First-principles data

[r2SCAN ΔSCF on r2SCAN+rVV10 geometries] hydroxylated monoclinic HfO2(-111) surface (2.3 terminal OH/nm², 2.3 bridging OH/nm²), surface Hf atom (bonded to 6 O, and to O of the adsorbate; 1.6 Å below the adsorbate-free surface's top heavy atom) beside the adsorbed product of the step O-GaEt2* + H2O → O-GaEt(OH)* + C2H6 (earlier: GaEt3 binds at O-H and loses Et as C2H6), coverage 0.76 per nm² (remark: its lab check passed, but had no case like this; the product may have lower forms; less sure for a transition metal in a compound): XPS chemical shift of Hf 4f7/2 from the substrate component = 0.15 eV, Hf 4f7/2 XPS shift due to initial-state effects, measured from the substrate's own peak = 0.03 eV, ΔBE_final(Hf 4f7/2) vs. substrate peak = 0.12 eV